reaction Al(dmap)Cl* → AlCl* + dmap* on Al-terminated NiAl(100), dmap: 1-dimethylamino-2-propoxide | rev-vdW-DF2 (remark: this method puts whole depositions too far uphill) | reaction energy at infinite separation of the adsorbed species: -0.18 eV
reaction Ni(tmeda)Cl* + Al(CH3)2Cl2* → Ni(tmeda)(CH3)Cl* + Al(CH3)Cl2* on Al-terminated Ni2Al3(10-11), tmeda: tetramethylethylenediamine | RPBE//rev-vdW-DF2 (remark: this method puts whole depositions too far uphill; a bond is so stretched that an adsorbate may be little more than its pieces) | reaction energy at infinite separation of the adsorbed species: 0.33 eV
surface reaction CHCCCHO_ads → CHCCCH_ads + O_ads on single-crystal Ir(100) | r2SCAN+rVV10//rev-vdW-DF2 (remark: not checked against measurements) | reaction energy at infinite separation of the adsorbed species: -0.36 eV
reaction Cu(hfac)(vtms)* + H* → Cu(vtms)* + Hhfac* on Al/Cu-terminated θ-CuAl2(101), Hhfac: hexafluoroacetylacetone (enol), hfac: hexafluoroacetylacetonate, vtms: vinyltrimethylsilane, SiC5H12 | rev-vdW-DF2 (remark: this method puts whole depositions too far uphill) | reaction energy at infinite separation of the adsorbed species: -0.34 eV
β-Si₃N₄(0001) bearing 6.0 NH₂ groups and 6.0 NH groups per nm², reaction N-SiH2(NHtBu)* + NH2 → N-SiH2(NH2)* + NHtBu (ligand's substitution by a radical; following N-H* + SiH2(NHtBu)2 → N-SiH2(NHtBu)* + tBuNH2; the grafted Si is bonded to one NH of the surface), 1.50 nm² surface cell | r2SCAN+rVV10 (remark: not checked against measurements) | reaction energy from separated reactants to separated products: -0.27 eV | energy of the adsorbed products relative to the separated reactants, before desorption: -0.67 eV | desorption energy of the gas-phase product: 0.40 eV
reaction HCOOH* → HCO* + OH* on Ru(0001) precovered with 3.1 Me-amd per nm², 1.59 nm² cell, Me-amd: N,N'-dimethylacetamidinate | optB88-vdW//rev-vdW-DF2 (remark: not checked against measurements; an adsorbed state may be short-lived) | reaction energy at infinite separation of the adsorbed species: -0.44 eV
the reaction Hf(NH3)I4* → HfI4* + NH3* on Hf/N-terminated HfN(100) | optB88-vdW//rev-vdW-DF2 (remark: this method puts whole depositions too far uphill) | reaction energy at infinite separation of the adsorbed species: -0.07 eV
the reaction Al(acac)(CH3)* → Al(acac)* + CH3* on Rh(100), acac: acetylacetonate | rev-vdW-DF2 (remark: this method puts whole depositions too far uphill) | reaction energy at infinite separation of the adsorbed species: 0.27 eV
SiOₓ (amorphous, x = 1.75, cell formula Si₄₀O₇₀), reaction Si-Si + HCl → Si-Cl + H-Si of one molecule with one Si-Si bond, at a 2.34 Å bond chosen as representative, where the Si under attack is bound to 3 O and 1 Si and the departing Si to 3 O and 1 Si, the latter's back bonds at 102°, 115° and 120° to the bond | PBE0-D3(BJ) on r2SCAN+rVV10 geometries (remark: the same calculation in r2SCAN+rVV10 missed its lab check on reaction energies; the glass is a bond-switching model) | overall reaction energy from the free gas molecule and guest-free glass to the product (negative if downhill): 0.11 eV
WO₂F₂* → WO₂F* + F* on O-precovered, Si-terminated tetragonal WSi₂(112) (4.8 O/nm²), surface cell area 1.24 nm² | RPBE//rev-vdW-DF2 (remark: this method puts whole depositions too far uphill; the surface itself rearranges) | reaction energy at infinite separation of the adsorbed species: -0.41 eV
the reaction N2H4* → 2 NH2* on Mo(321) precovered with 7.2 Cl per nm², 1.11 nm² cell | RPBE//rev-vdW-DF2 (remark: not checked against measurements) | reaction energy at infinite separation of the adsorbed species: -2.57 eV
dimer-reconstructed Ge(100)-(2×1) surface with each dimer atom capped by one H, etch step (*Ge)2(*GeH)GeCl + Cl(g) → (*Ge)2GeCl2 + *GeH• (Cl• breaking the Ge-Ge dimer bond), 1.28 nm² surface cell | RPBE//r2SCAN+rVV10 (remark: not checked against measurements; without the halogen atom's spin-orbit coupling) | energy of reaction, separated reactants to product: -1.28 eV
the reaction Ta(CH3)3(NH)Cl2* → Ta(CH3)2(NH)Cl2* + CH3* on N-terminated ε-TaN(10-11) | RPBE//rev-vdW-DF2 (remark: this method puts whole depositions too far uphill) | reaction energy at infinite separation of the adsorbed species: -1.92 eV
AlN(10-10), with one OH on each top Al and one H on each top N, etch step *Al + *OH + HI(g) → *Al-I + H2O(g) (HI turning OH into H2O), 0.93 nm² cell | HSE06-D3(BJ)//r2SCAN+rVV10 (remark: not checked against measurements; the surface is metastable, as it has a lower form) | reaction energy from separated reactants to separated products: -0.32 eV | energy of reaction for the most favourable site examined, with reactants and products at infinite separation: -0.32 eV
elementary step cyclo[C(CH₃)(SiCl₂)CHCHCHCH]* → cyclo[C(CH₃)(SiCl)CHCHCHCH]* + Cl* on Si-terminated HfSi (210), axes b < c < a | RPBE//rev-vdW-DF2 (remark: not checked against measurements) | reaction energy at infinite separation of the adsorbed species: -0.90 eV
Al(CH₃)₃I* + Cu* → Al(CH₃)₂I* + Cu(CH₃)* on η2-CuAl(001) (axes b < c < a) with mixed Al/Cu termination | r2SCAN+rVV10//rev-vdW-DF2 (remark: this method puts whole depositions too far uphill) | reaction energy at infinite separation of the adsorbed species: -1.07 eV
InAs (110) surface, otherwise clean, reaction Cl* + H* → HCl(g) (recombinative desorption) at two bonded surface atoms (In-Cl and As-H), 1.57 nm² surface cell | r2SCAN+rVV10 (remark: not checked against measurements) | energy of reaction to the separated products: 1.22 eV | reaction energy, final state = products on the surface before desorption: 0.88 eV | desorption energy of the gas-phase product: 0.33 eV
dissociation of adsorbed AlH₃F into adsorbed AlH₃ and F on the Al/Ru-terminated RuAl(110) surface | r2SCAN+rVV10//rev-vdW-DF2 (remark: this method puts whole depositions too far uphill; the slab's lower magnetic state isn't used) | reaction energy at infinite separation of the adsorbed species: 0.55 eV
the reaction CH3CNHCH2* → CH3CNHCH* + H* on Co/Si-terminated CoSi2(110) | rev-vdW-DF2 (remark: not checked against measurements) | reaction energy at infinite separation of the adsorbed species: 0.19 eV
SiOCN (amorphous, 11 at% H, model formula Si₄₀O₄₀N₁₈C₁₀H₁₄), reaction Si-N + H2S → Si-SH + H-N of one molecule with one Si-N bond, on average for 3 bonds taken as representative | r2SCAN on r2SCAN+rVV10 geometries (remark: the same calculation in r2SCAN+rVV10 missed its lab check on reaction energies; the glass is a bond-switching model; at some sites the attacked bond doesn't fully break) | overall reaction energy from the free gas molecule and guest-free glass to the product (negative if downhill): 1.86 eV
SiO₂ glass with six Si atoms per OH group (represented by Si₃₆O₇₅H₆), reaction Si-OH + CH3OH → Si-OCH3 + H2O of one molecule with one Si-OH bond, at one 1.61 Å bond in a linkage with Si–O–H angle 120°, chosen for a low saddle-point energy, nearest neighbours 4 O for the attacked Si and 1 H plus 1 Si for the leaving O | r2SCAN+rVV10 (remark: this method missed its lab check on reaction energies; the glass is a bond-switching model) | reaction energy (relative to the gas-phase molecule and pristine glass, by-product in the gas phase, negative if exothermic): -0.06 eV
SiO₂(101) (α-cristobalite, 4.9 single silanols/nm²), reaction O-TaCl3(OH)* + H2O → O-TaCl2(OH)2* + HCl (co-reactant's ligand exchange; following O-H* + TaCl5 → O-TaCl4* + HCl and then O-TaCl4* + H2O → O-TaCl3(OH)* + HCl; the grafted Ta is bonded to one O and one OH of the surface), 1.63 nm² supercell | HSE06-D3(BJ)//r2SCAN+rVV10 (remark: not checked against measurements) | reaction energy from separated reactants to separated products: 0.07 eV | energy of reaction ΔEr at the most favourable site studied (reactants and products both separated): -0.10 eV | reaction energy ΔEr before product desorption, referenced to the separated reactants: -0.38 eV | E_des of the gas-phase product: 0.45 eV
hydroxylated monoclinic HfO₂(-111) surface with terminal and bridging OH densities of 2.3 and 2.3 nm⁻², respectively, reaction O-H* + MoOCl4 → O-MoOCl3* + HCl (first ligand exchange), 1.31 nm² surface cell | HSE06-D3(BJ)//r2SCAN+rVV10 (remark: not checked against measurements; a surface atom is also pulled from its site) | energy of reaction from isolated reactants to isolated products, at the best site identified: -1.99 eV
splitting of surface-bound CH₃NH into surface-bound CH₂NH and one hydrogen adatom on the molybdenum/silicon-terminated (110) face of tetragonal MoSi₂ | optB88-vdW//rev-vdW-DF2 (remark: not checked against measurements) | reaction energy at infinite separation of the adsorbed species: 0.03 eV
reaction Mo(CH3C(CH2)(CH3)N)((CH3)3CN)(N(CH3)2)2* → Mo((CH3)3CN)(N(CH3)2)2* + CH3C(CH2)(CH3)N* on Si-terminated Mo5Si3(110) | RPBE//rev-vdW-DF2 (remark: this method puts whole depositions too far uphill) | reaction energy at infinite separation of the adsorbed species: -1.46 eV
2×1-reconstructed 3C-SiC(001) surface, otherwise fully H-terminated, reaction C2H4(g) → C2H4* (addition to dangling bonds; one C atom bonds to each site) at the two atoms of one dimer (bare Si and bare Si), 1.52 nm² surface cell | RPBE//r2SCAN+rVV10 (remark: not checked against measurements) | product energy referenced to the separated reactants: -1.95 eV
dissociation of adsorbed SiI₄ into adsorbed SiI₃ and I on the Si/Ti-terminated Ti₅Si₃(0001) surface | r2SCAN+rVV10//rev-vdW-DF2 (remark: not checked against measurements; run without spin, with rev-vdW-DF2's change with spin added; the program warned about an electronic state) | reaction energy at infinite separation of the adsorbed species: -3.81 eV
reaction Zr(CH3)(Cp)* → Zr(Cp)* + CH3* on Al-terminated D023-ZrAl3(110) | RPBE//rev-vdW-DF2 (remark: this method puts whole depositions too far uphill) | reaction energy at infinite separation of the adsorbed species: -0.31 eV